compound  space group  case  theory  remark  substitution energy E_sub [eV]
orthorhombic tantala  Cmmm, #65  yttrium substitutional on tantalum, 1 out of 8  BLYP  doubtful: it includes the strain energy of another functional's geometry  2.8